Computed values

Calculations on Zn 6-atom cluster on the bare (001) face of tetragonal W2N (β-Mo2N-type) (no chemical reaction with the support) with r2SCAN+rVV10 (remark: this method missed its lab check; the program warned about an electronic state; the slab's magnetism may be an artefact; the surface is metastable, as it has a lower form) yield an energy of the non-flat (heaped or upright) geometry referenced to the flat-lying geometry of 1.20 eV.
With RPBE, we obtain for 3-atom Re nucleus on a Pt(111) substrate (no chemical reaction with the support) (remark: the same calculation in r2SCAN+rVV10 missed its lab check) an energy of the non-flat (heaped or upright) geometry referenced to the flat-lying geometry of 1.04 eV.
With r2SCAN+rVV10, we obtain for Re_5 on clean MgO(100) (no chemical reaction with the support) (remark: this method missed its lab check; the flat form isn't level) an energy of the non-flat (heaped or upright) geometry referenced to the flat-lying geometry of -1.23 eV.
Calculations on Sn_6 cluster on monolayer MoTe2 (no chemical reaction with the support) with r2SCAN+rVV10 (remark: this method missed its lab check; the flat form isn't level) yield an energy of the non-flat (heaped or upright) geometry referenced to the flat-lying geometry of -1.21 eV.
Calculations on iridium cluster (6 atoms) on α-phase Al2O3(0001) (fluorinated, 15.3 μ-F per nm²) (no chemical reaction with the support) with r2SCAN+rVV10 (remark: this method missed its lab check; the program warned about an electronic state; the flat form isn't level) yield an energy of the non-flat (heaped or upright) geometry referenced to the flat-lying geometry of -0.61 eV.
Calculations on a 4-atom Al cluster on monolayer 1T-HfS2 (unreacted with the surface) with HSE06+D3(BJ)//r2SCAN+rVV10 (remark: the same calculation in r2SCAN+rVV10 missed its lab check; the flat form isn't level) yield an energy of the non-flat (heaped or upright) geometry referenced to the flat-lying geometry of -0.18 eV.
With RPBE, we obtain for Zn_4 on clean RuAl(110) (no chemical reaction with the support) (remark: the same calculation in r2SCAN+rVV10 missed its lab check; a larger cell may hold a lower, longer shape) an energy of the non-flat (heaped or upright) geometry referenced to the flat-lying geometry of 0.60 eV.
Calculations on 6-atom Nb nucleus on an Ag(111) substrate (no chemical reaction with the support) with RPBE (remark: the same calculation in r2SCAN+rVV10 missed its lab check) yield an energy of the non-flat (heaped or upright) geometry referenced to the flat-lying geometry of 0.04 eV.
With rev-vdW-DF2, we obtain for 5-atom Nb cluster on the clean buckled-dimer Ge(100)-p(2×2) surface (no chemical reaction with the support) (remark: the same calculation in r2SCAN+rVV10 missed its lab check; may include a change of the surface itself; an atom lies within the surface; rests on an intact structure that is metastable against reacting with the surface; the flat form isn't level) an energy of the non-flat (heaped or upright) geometry referenced to the flat-lying geometry of -1.60 eV.
Calculations on Al_3 on clean TiC(100) (no chemical reaction with the support) with RPBE (remark: the same calculation in r2SCAN+rVV10 missed its lab check) yield an energy of the non-flat (heaped or upright) geometry referenced to the flat-lying geometry of 0.53 eV.
Calculations on Sb_2/H:Si(100)-(2×1), each dimer atom singly H-capped (no chemical reaction with the support) with r2SCAN+rVV10 (remark: this method missed its lab check; rests on an intact structure that is metastable against reacting with the surface) yield an energy of the non-flat (heaped or upright) geometry referenced to the flat-lying geometry of -0.02 eV.
With r2SCAN+rVV10, we obtain for a 6-atom Al cluster on bare C54 TiSi2, (001) face (no chemical reaction with the support) (remark: this method missed its lab check; a larger cell may hold a lower, longer shape; the thin slab distorts; the surface is metastable, as it has a lower form) an energy of the non-flat (heaped or upright) geometry referenced to the flat-lying geometry of 0.27 eV.
Calculations on a 2-atom Mg cluster on monolayer 1T-PtSe2 (unreacted with the surface) with PBEsol (remark: the same calculation in r2SCAN+rVV10 missed its lab check) yield an energy of the non-flat (heaped or upright) geometry referenced to the flat-lying geometry of 0.54 eV.
With rev-vdW-DF2, we obtain for Bi_3 on OH-covered monoclinic HfO2(-111) (terminal OH: 2.3 nm⁻², bridging OH: 2.3 nm⁻²) (no chemical reaction with the support) (remark: the same calculation in r2SCAN+rVV10 missed its lab check) an energy of the non-flat (heaped or upright) geometry referenced to the flat-lying geometry of -0.03 eV.
With r2SCAN+rVV10, we obtain for Co_5 on clean AlN(10-10) (no chemical reaction with the support) (remark: this method missed its lab check; the program warned about an electronic state) an energy of the non-flat (heaped or upright) geometry referenced to the flat-lying geometry of 0.54 eV.
With r2SCAN+rVV10, we obtain for a 6-atom Mn cluster on β-Si3N4(10-10) with 4.5 NH2 and 4.5 NH per nm² (unreacted with the surface) (remark: this method missed its lab check; its magnetic state differs between methods; the flat form isn't level) an energy of the non-flat (heaped or upright) geometry referenced to the flat-lying geometry of -2.14 eV.
Calculations on 3-atom Ag nucleus on a Rh(111) substrate (no chemical reaction with the support) with RPBE (remark: the same calculation in r2SCAN+rVV10 missed its lab check) yield an energy of the non-flat (heaped or upright) geometry referenced to the flat-lying geometry of 0.81 eV.
With r2SCAN+rVV10, we obtain for Fe6 adsorbed on clean wurtzite ZnO(10-10) (no chemical reaction with the support) (remark: this method missed its lab check; a larger cell may hold a lower, longer shape; rests on an intact structure that is metastable against reacting with the surface; the flat form isn't level) an energy of the non-flat (heaped or upright) geometry referenced to the flat-lying geometry of -0.05 eV.
With r2SCAN+rVV10, we obtain for a cluster of 5 Bi atoms on bare CoSi2(111) ending in Si-Co-Si (no chemical reaction with the support) (remark: this method missed its lab check; a larger cell may hold a lower, longer shape) an energy of the non-flat (heaped or upright) geometry referenced to the flat-lying geometry of 0.61 eV.
Calculations on a 2-atom Re cluster on bare GaAs(110) (unreacted with the surface) with HSE06+D3(BJ)//r2SCAN+rVV10 (remark: the same calculation in r2SCAN+rVV10 missed its lab check; may include a change of the surface itself; an atom lies within the surface; rests on an intact structure that is metastable against reacting with the surface; the flat form isn't level) yield an energy of the non-flat (heaped or upright) geometry referenced to the flat-lying geometry of 0.56 eV.
Calculations on a 2-atom Au cluster on monolayer MoSe2 (unreacted with the surface) with r2SCAN+rVV10 (remark: this method missed its lab check) yield an energy of the non-flat (heaped or upright) geometry referenced to the flat-lying geometry of -0.28 eV.
With PBEsol, we obtain for a cluster of 2 tin atoms on a silanized, (101)-oriented α-cristobalite SiO2 substrate with 2.4 trimethylsilyloxy and 2.4 OH groups per square nanometre (no chemical reaction with the support) (remark: the same calculation in r2SCAN+rVV10 missed its lab check; may include a change of the surface itself; an atom lies within the surface) an energy of the non-flat (heaped or upright) geometry referenced to the flat-lying geometry of -0.13 eV.
With r2SCAN+rVV10, we obtain for 6-atom Mn nucleus on a Mo(110) substrate (no chemical reaction with the support) (remark: this method missed its lab check) an energy of the non-flat (heaped or upright) geometry referenced to the flat-lying geometry of 1.41 eV.
With PBEsol, we obtain for Sb_3/θ-TaN(0001) with 1 ML NH occupying the next N sites (no chemical reaction with the support) (remark: the same calculation in r2SCAN+rVV10 missed its lab check; an idealized termination) an energy of the non-flat (heaped or upright) geometry referenced to the flat-lying geometry of 0.20 eV.
Calculations on a 5-atom Re cluster on bare WC(0001), ending in W (unreacted with the surface) with RPBE (remark: the same calculation in r2SCAN+rVV10 missed its lab check) yield an energy of the non-flat (heaped or upright) geometry referenced to the flat-lying geometry of 0.98 eV.
With PBEsol, we obtain for a 6-atom Mg cluster on bare ZrN(100) (unreacted with the surface) (remark: the same calculation in r2SCAN+rVV10 missed its lab check; a larger cell may hold a lower, longer shape) an energy of the non-flat (heaped or upright) geometry referenced to the flat-lying geometry of 1.20 eV.
Calculations on a cluster of 2 Pt atoms on the clean rutile TiO2(110) surface (no chemical reaction with the support) with rev-vdW-DF2 (remark: the same calculation in r2SCAN+rVV10 missed its lab check; the heaped form may be barely stable, or a saddle; depends on the slab's thickness) yield an energy of the non-flat (heaped or upright) geometry referenced to the flat-lying geometry of 0.93 eV.
Calculations on Re 4-mer on monolayer hexagonal BN (no chemical reaction with the support) with PBEsol (remark: the same calculation in r2SCAN+rVV10 missed its lab check; the flat form isn't level) yield an energy of the non-flat (heaped or upright) geometry referenced to the flat-lying geometry of 0.01 eV.
Calculations on a 4-atom Mg cluster on TiN(111), with a full layer of F in the places of the next N (unreacted with the surface) with PBEsol (remark: the same calculation in r2SCAN+rVV10 missed its lab check; an idealized termination) yield an energy of the non-flat (heaped or upright) geometry referenced to the flat-lying geometry of 0.02 eV.
With PBEsol, we obtain for a 6-atom Zn cluster on bare InP(110) (unreacted with the surface) (remark: the same calculation in r2SCAN+rVV10 missed its lab check; the flat form isn't level) an energy of the non-flat (heaped or upright) geometry referenced to the flat-lying geometry of -0.02 eV.
With r2SCAN+rVV10, we obtain for molybdenum cluster (n = 6) on a bare alpha-phase MoO3(010) substrate (no chemical reaction with the support) (remark: this method missed its lab check; an atom lies within the surface; a larger cell may hold a lower, longer shape) an energy of the non-flat (heaped or upright) geometry referenced to the flat-lying geometry of -0.59 eV.
With RPBE, we obtain for 4-atom Nb nucleus on a Co(0001) substrate (no chemical reaction with the support) (remark: the same calculation in r2SCAN+rVV10 missed its lab check) an energy of the non-flat (heaped or upright) geometry referenced to the flat-lying geometry of 0.51 eV.